the nickel phosphide Ni3P2 (P-4m2) (+1% uniaxial strain along [100]) was studied in optB88-vdW, where its mean density of states in a window of roughly ±0.2 eV centred on E_F equals 0.745 states/eV per atom.
MnPdNiGa intermetallic (I-4m2) (+2% biaxial strain in the (001) plane) was studied in PBEsol, where its mean density of states in a window of roughly ±0.2 eV centred on E_F equals 0.449 states/eV per atom, its average Fermi velocity equals 4.505 10⁵ m/s, its spin polarisation near the Fermi level equals -5.03 %, its maximum spin magnetic moment on a single atom equals 3.484 Bohr magnetons, its magnetocrystalline anisotropy energy (positive for an easy axis) equals -0.113 meV/atom and its K_u equals -1.385 MJ/m³.